| Compound | Space group | System | Theory | Remark | Result |
|---|---|---|---|---|---|
| NaAgCdSe2 | P3m1 | (11-20) surface, 4.3 Å film | DFT-r2SCAN | - | CBM depth below vacuum 2.53 eV |
| Tl$_2$ZnF$_4$ | I4/mmm, no. 139 | - | DFT (LDA) | - | electron effective mass m* 0.43 mₑ |
| Ta$_3$Mo | Fm$\bar{3}$m, no. 225 | V$_\text{Mo}^{×}$, Ta-rich limit, 32-atom supercell | r²SCAN+rVV10 | doubtful: it includes the strain energy of another functional's geometry | formation enthalpy 3.76 eV |
| ordered Si$_{1.5}$Ge$_{0.5}$C | Pmn2$_1$, no. 31 | Si$_\text{Ge}^{×}$, 24-atom supercell, referenced to the pure elements | DFT-PBEsol | - | formation enthalpy -0.16 eV |
| GdTe$_2$(100) surface | P4/nmm, no. 129 | 6.6 Å slab | DFT-r2SCAN | doubtful | D(E) averaged from about 0.2 eV below to about 0.2 eV above E$_F$ 0.516 states/eV per atom |
| PbGe$_3$Te$_{12}$ | I4/mmm, no. 139 | - | DFT-r2SCAN | - | volumetric mass density 6.598 g/cc; average nearest-neighbor distance ⟨d$_{NN}$⟩ 3.097 Å; lattice parameter along the a axis 8.864 Å; c-axis length 12.53 Å; average nearest-neighbor distance around Pb (CN = 6) 3.231 Å; average nearest-neighbor distance around Ge (CN = 6) 3.102 Å |
| VAu6Ag | P4/mmm | neutral Au vacancy (next to 4 Ag and 8 Au), 32-atom cell, from the pure elements | DFT-PBEsol | - | formation enthalpy 0.70 eV |
| Ca$_2$MgPd$_2$(010) surface | Immm, no. 71 | 11.7 Å slab | DFT-r2SCAN | - | WF 3.24 eV |
| Ti$_3$Mo$_5$(010) surface | C2/m, no. 12 | 6.7 Å slab | DFT-r2SCAN | - | WF 4.70 eV |
| NaAg2Cl3 | I4/mmm | - | DFT-PBEsol | - | min. optical phonon freq. at Γ (imag. as negative) 31.41 cm⁻¹ |
| TiNbAlN | P-6m2 | (11-20) surface, 4.5 Å film | DFT-r2SCAN | - | average nearest-neighbor distance ⟨d$_{NN}$⟩ 2.196 Å; vertical distance between the film's topmost and bottommost nuclei 2.946 Å; smallest interatomic separation 1.929 Å |
| Mg$_3$Hf$_2$ZrN$_6$ | C2/m, no. 12 | - | DFT-r2SCAN | - | average nearest-neighbor distance around Hf (CN = 6) 2.197 Å; average nearest-neighbor distance around Zr (CN = 6) 2.217 Å |